{"compound": "hexagonal intermetallic Mg6CdIn", "space_group": "P-6m2", "method": "DFT-r2SCAN", "avg. Bader vol. (Mg) [Å3]": 10.4, "avg. Bader vol. (Cd) [Å3]": 55.5, "avg. Bader vol. (In) [Å3]": 56.5}
{"compound": "Ti2V2Al", "space_group": "C2/m", "method": "DFT-r2SCAN", "avg. Bader charge (Ti) [e]": 0.74, "avg. Bader charge (V) [e]": -0.30, "avg. Bader charge (Al) [e]": -0.90}